Simulation summary

With r2SCAN, we obtain for Zr on Si's site next to interstitial O in alpha-quartz SiO2 (P3221) (charge -2, atom: O with 1 Si at 1.71 Å and 1 Zr at 1.96 Å, part of the defect) a ground-state q<sub>Bader</sub>(O) of -1.44 e and a change in O Bader charge relative to the perfect crystal of 0.18 e. Calculations on interstitial B in monoclinic HfO2 (P21/c) (charge +3) with r2SCAN yield a Bader atomic charge at a single O site (distance to defect centre: 1.4 Å) of -1.49 e, an average Bader charge of 2 O atoms 1.5 Å from the defect center (lower-valued of 2 types at that distance) of -1.48 e, a Bader charge on a single O atom at 1.5 Å from the defect centre, the higher of 2 distinct values there of -1.44 e, a ⟨q<sub>Bader</sub>⟩ over 2 Hf atoms at 2.4 Å from the defect centre of 2.60 e, a Bader atomic charge at a single Hf site (distance to defect centre: 2.6 Å) of 2.62 e and a Bader atomic charge at a single O site (distance to defect centre: 3.0 Å) of -1.35 e. Calculations on an O atom (bonded to H and C) of intact adsorbed EtCOOH on Al<sub>2</sub>O<sub>3</sub>(0001) (α phase, clean surface) (adsorbed at an areal density of 0.73/nm²) with r2SCAN on r2SCAN+rVV10 geometries (remark: at best metastable, as a reacted form is lower) yield a ground-state partial charge on O from Bader analysis of -1.19 e.